| Compound | Space group | System | Method | Result | expt. |
|---|---|---|---|---|---|
| minium (Pb3O4) | - | - | r²SCAN | energy above hull 0.0 meV/atom; cohesive energy 4.00 eV/atom; density 8.67 g/cm³; formation energy with spin-orbit coupling -1.059 eV/atom | cohesive energy = 3.3927 eV per atom (tetragonal, 0 K), density = 9.07 g/cm³ (minium, 298 K), formation enthalpy = -172.4 kcal/mol (291 K) |
| yttrium aluminum oxide (YAlO3) | Pnma, orthorhombic | zirconium replacing yttrium | HSE | zero phonon line (hole capture at charge 0) 5.47 eV; relaxation energy (hole capture at charge 0) 1.10 eV; mean phonon energy (hole capture at charge 0) 71 meV; lower bound on the Huang Rhys factor (hole capture at charge 0) 15.6; classical barrier to nonradiative capture (hole capture at charge 0) 4.34 eV; emission peak if radiative (hole capture at charge 0) 4.37 eV | - |
| Sb2O3 | Pccn | F on O's site, site 4c at 0.25 0.25 0.02 | r²SCAN with HSE06 band edges | transition level above valence band (+1/-1) 2.53 eV; transition level below conduction band (+1/-1) 0.66 eV | - |
| fcc In (110) surface | - | outermost layer half a layer of In, subsurface In | r²SCAN | surface energy 0.39 J/m² | In (phase not stated): mean surface energy = 0.674 J/m² (high temperature, printed temperature unit doubtful) |